Simulation summary

Within r2SCAN, a (111)-oriented Mg2RuO4 surface (space group P4122) is found to have a surface energy of 1.78 J/m². Within r²SCAN+rVV10, a (100)-oriented Be5Sb2Te4 surface (space group I41/amd) is found to have a surface energy of 0.66 J/m². Within r2SCAN, the (10-10) surface of hcp Cu (space group P63/mmc) is found to have a surface energy of 1.64 J/m². When Cu (fcc, Fm-3m) is measured, the mean surface energy is 1.7 J/m². a (012)-oriented perovskite CaOsO3 surface was studied in r2SCAN, where its surface energy equals 1.35 J/m². Within r2SCAN, a (001)-oriented Ca7La4Ge6 surface (space group C2/m) is found to have a surface energy of 0.72 J/m². Within r2SCAN, the (110) surface of Cu2ZnGeSe2S2 (space group Pmn21) is found to have a surface energy of 0.30 J/m². a (103)-oriented Ta2Si surface (space group I4/mcm) was studied in r2SCAN, where its surface energy equals 2.88 J/m². Within r2SCAN, a (11-22)-oriented Ta4Si3N8 surface (space group P63/mmc) is found to have a surface energy of 1.67 J/m². a (100)-oriented Sc4P3 surface (space group I-43d) was studied in r2SCAN, where its surface energy equals 1.30 J/m². Within r²SCAN+rVV10, the (11-26) surface of Zr15Ag2Hg2Sb (space group R-3c) is found to have a surface energy of 2.01 J/m². Within r2SCAN, a (10-13)-oriented LaNiSnH2 surface (space group P63/mmc) (treated as non-magnetic) is found to have a surface energy of 1.23 J/m². a (140)-oriented TaW2Co2NiB3 surface (space group Amm2) was studied in r2SCAN, where its surface energy equals 3.19 J/m². Within r²SCAN+rVV10, a (001)-oriented TaTe2Cl6 surface (space group P-1) is found to have a surface energy of 0.13 J/m². Within r2SCAN, the (201) surface of WMo (space group Cmmm) is found to have a surface energy of 3.70 J/m². Within r2SCAN, a (100)-oriented BaNbF7 surface (space group Pa-3) is found to have a surface energy of 0.47 J/m². Within r2SCAN, a (20-25)-oriented Ta5CN4 surface (space group P-6m2) is found to have a surface energy of 3.02 J/m².